Formula & Case & Functional & Remark & Result \\
\hline
unsupported (111) nanosheet comprising 5 cationic layers of m-ZrO2 (P21/c) & after adsorption of 1 HF per 49 Å² on each of the two surfaces & r2SCAN+rVV10 & not checked against measurements & (d_1,2 − d_bulk)/d_bulk for cation planes numbered from the surface (mean over both sides of the slab) 0.2 %; (d_2,3 − d_bulk)/d_bulk for cation planes numbered from the surface (mean over both sides of the slab) 0.4 % \\
free-standing slab model of the anatase (I41/amd) TiO2 (001) surface containing 3 cation layers & before adsorption & r2SCAN+rVV10 & this method missed its lab check & (d_1,2 − d_bulk)/d_bulk for cation planes numbered from the surface (mean over both sides of the slab) -2.2 % \\
unsupported (-111) nanosheet comprising 5 cationic layers of m-Hf0.5Zr0.5O2 (P21/c) & ordered in alternate Hf and Zr planes, both in-plane lattice constants strained by +1.5%, zero adsorbate coverage & r2SCAN+rVV10 & this method missed its lab check & (d_1,2 − d_bulk)/d_bulk for cation planes numbered from the surface (mean over both sides of the slab) 0.4 %; (d_2,3 − d_bulk)/d_bulk for cation planes numbered from the surface (mean over both sides of the slab) 0.0 % \\
wurtzite AlN (10-10) slab model (space group P63mc, 6 cation layers, no substrate) & 2×1 supercell, 4 H2O adsorbed on each surface per 31 Å² cell & r2SCAN+rVV10 & not checked against measurements & (d_1,2 − d_bulk)/d_bulk for cation planes numbered from the surface (mean over both sides of the slab) 29.4 %; (d_2,3 − d_bulk)/d_bulk for cation planes numbered from the surface (mean over both sides of the slab) -0.2 %; (d_3,4 − d_bulk)/d_bulk for cation planes numbered from the surface (mean over both sides of the slab) 0.0 % \\
free-standing (10-11) film of 4 cation layers cut from hexagonal (P-3m1) La2O3 & indexed with a = 3.9 Å, b = 3.9 Å, c = 6.1 Å, no adsorbates & r2SCAN+rVV10 & this method missed its lab check & (d_1,2 − d_bulk)/d_bulk for cation planes numbered from the surface (mean over both sides of the slab) 0.6 %; (d_2,3 − d_bulk)/d_bulk for cation planes numbered from the surface (mean over both sides of the slab) -2.2 % \\
isolated Al2O3(100) slab of 6 cation layers built from the θ phase (C2/m) & indexed on a 11.8 × 2.9 × 5.6 Å cell, 2×1 cell, with 1 × (O added as a peroxide) on each face per 33 Å² cell & r2SCAN+rVV10 & not checked against measurements & (d_1,2 − d_bulk)/d_bulk for cation planes numbered from the surface (mean over both sides of the slab) 0.3 %; (d_2,3 − d_bulk)/d_bulk for cation planes numbered from the surface (mean over both sides of the slab) -0.9 %; (d_3,4 − d_bulk)/d_bulk for cation planes numbered from the surface (mean over both sides of the slab) 0.0 % \\
a free-standing (001) film of 2 cation layers cut from monoclinic (P21/c) HfO2 & bare & r2SCAN+rVV10 & this method missed its lab check; it may have no barrier to the lower form; only metastable & cation layer 1–2 spacing change vs. bulk (layer 1 on the higher-E_vac side) 0.5 % \\
(001)-oriented freestanding β-Ga2O3 (C2/m) film 2 cation layers thick & indexed with a = 12.2 Å, b = 3.0 Å, c = 5.8 Å, no adsorbates & r2SCAN+rVV10 & this method missed its lab check; the film left that phase as it relaxed, and what it became depends on the search & (d_1,2 − d_bulk)/d_bulk for cation planes numbered from the surface (mean over both sides of the slab) 9.5 % \\